Relaxed structures from a DFT study of the aqueous cleavage of the Si-O bond of Si(CH3)(OH)2-OSiH3 (a cluster model of a low-k organosilicate) by HF with H3O⁺; 3 further explicit waters, its parts already together

They can include metastable forms and fragments. Learned potentials proposed many of the starting structures.

The reactants' complex (1 C, 1 F, 18 H, 7 O and 2 Si atoms, charge +1, singlet), relaxed in B3LYP-D4 in a continuum of water:
29
pbc="F F F"
C -1.974 -2.873 2.28
Si -1.12 -1.535 1.358
O 0.381 -1.171 2.01
O -1.971 -0.146 1.455
O -0.882 -1.989 -0.195
Si -0.138 -1.734 -1.642
F 3.152 1.133 -0.225
O 2.23 1.532 -2.365
O 1.389 1.195 1.606
O -0.737 2.163 0.582
O -0.359 2.234 -2.109
H -1.374 -3.797 2.262
H -2.134 -2.582 3.33
H -2.954 -3.091 1.825
H 1.057 -1.867 2.039
H -1.595 0.699 1.11
H 1.258 -1.287 -1.425
H -0.875 -0.699 -2.407
H -0.147 -3.008 -2.396
H -0.548 3.087 -2.534
H 2.725 1.3 -1.204
H 1.265 1.775 -2.294
H 2.267 0.725 -2.905
H 2.102 1.153 0.891
H 1.071 0.249 1.794
H 0.575 1.679 1.202
H -1.069 3.014 0.907
H -0.944 1.594 -2.55
H -0.649 2.246 -0.403
